DFT results

compound	space group	functional	result	lab value
Ra4AsBr4	C2/m	r²SCAN+rVV10	resistivity times mean free path along worst axis 135 ×10⁻¹⁶ Ω m²	-
radium lead sulfide Ra3PbS4	Pmmm, orthorhombic	DFT-HSE06	calculated band gap 2.73 eV	-
copper scandium sulfide CuSc5S8	F-43m, cubic	DFT-r2SCAN	volume 21.1 Å³/atom	-
C9H25NOPbSi2	P-1, triclinic	r²SCAN+rVV10	field gradient Vzz (O) 14.0 ×10²¹ V/m²; field gradient's asymmetry (O) 0.71; quadrupole coupling size (O) 8.68 MHz; highest NQR line (O) 2.41 MHz	-
copper gallium chromium selenide CuGa3Cr8Se16	P-4m2, tetragonal	DFT-r2SCAN	band centre from the Fermi level (filled shells, Cr 3d) -3.02 eV; electrons per atom (filled shells, Se 4p) 4.6; band centre from the Fermi level (filled shells, Se 4p) -4.02 eV	-
InZnON	Pmc2_1, orthorhombic	r²SCAN shifted to the HSE06 gap	calculated onset above band gap 0.04 eV; onset of direct absorption at 10 per μm 2.09 eV; direct absorption at 589 nm 10 per μm; efficiency of an ideal solar cell 0.5 μm thick by direct absorption 31.4 %	-
cesium gadolinium zinc telluride CsGdZnTe3	Cmcm, orthorhombic	r²SCAN+rVV10	shear modulus 14.0 GPa; Young's modulus 34.8 GPa; Poisson ratio 0.24; density 5.68 g/cm³; hydrostatic bulk modulus 21.0 GPa; universal anisotropy index 1.3	density 5.679 g/cm³ (orthorhombic, 153 K, calculated from X-ray cell)
Ag2Y2SeS3	Cm, monoclinic	r²SCAN + SOC	valence spin splitting 0.00 meV; valence spin splitting coefficient α 0.07 eV Å; conduction spin splitting 0.00 meV; conduction spin splitting coefficient α 0.06 eV Å	-